Computed values

- lithium aluminum disulfide (space group No. 156): r²SCAN+D3(BJ) lowest zone-centre optic mode frequency (negative when imaginary) 90.14 cm-1
- antimony(III) selenide (space group No. 62): PBEsol+D3(BJ) computed min. direct gap 0.771 eV [observed: smallest direct gap 1.17 eV (orthorhombic, 298 K)]
- Ga2BC2 (space group I4/mmm): r²SCAN+SOC ΔH$_{f}$ 0.7 eV atom⁻¹
- niobium stannide (space group No. 221): DFT-PBE near-Fermi-level density of states (DOS, window half-width ≈ 0.2 eV) 1.035 states/eV per atom